Calculated properties

According to a mean-field microkinetic model on rev-vdW-DF2 (worse than guessing on published processes), thermal ALD of Ni on Ni(111) with an Ni(tmeda)Cl2 half-cycle followed by a B2H6 half-cycle (doses: 10 Pa for 2 s then 100 Pa for 10 s, with 5 s purges, tmeda: tetramethylethylenediamine) (remark: this model missed its lab check; the model has no sink for the precursor's carbon, so any that stays limits growth; saturation is unsure, as dense layers rebuild the surface; no growth of Ni, with solid B favoured; that may be false, as this functional puts deposition too far uphill) has a net Ni growth per cycle (200 °C) of 0.029 atoms/nm².